Computed values

compound; symmetry; method; remark; ΔE_f [eV/atom]
Sc7Co2Se2; Imm2, #44; optPBE-vdW; doubtful: it includes the strain energy of another functional's geometry; -0.81